Simulation summary

Formula; Symmetry; Method; Plasma energy ħω_p [eV]; Root mean square (RMS) electron velocity on the Fermi surface [×10⁵ m/s]; ρ·λ [×10⁻¹⁶ Ω m²]; Lowest free-carrier plasma energy [eV]; Largest principal plasma frequency [eV]; Electrical resistivity times electron mean free path (ρ·λ) for transport along the best axis [×10⁻¹⁶ Ω m²]
VMoRh3; C2/c; r²SCAN; 4.83; 3.61; 8.51; 3.85; 5.73; 6.45